At the HSEsol level, wurtzite InN shows a theoretical least direct gap of 0.74 eV, a theoretical band gap with spin-orbit coupling of 0.73 eV and a density of 7.08 g/cm³. When it is measured, the band gap is 0.7 eV (wurtzite, 298 K, approximate), the band gap is 0.69 eV and the density is 6.88 g/cm³ (hexagonal, 298 K).

At the HSE06 with spin-orbit coupling level, Cd3O2(SO4) (space group P-1) shows a theoretical band gap of 3.16 eV.

At the r2SCAN level, the (110) facet of ScNb2Si2 (space group P4/mbm) shows a surface energy of 2.56 J/m².

According to HSE06+TS (on r2SCAN+rVV10's structures), GaGeSe (space group R-3m) (scheme: MBD-FI, parts: layers) has an exfoliation energy in HSE06+TS of 20.1 meV/Å².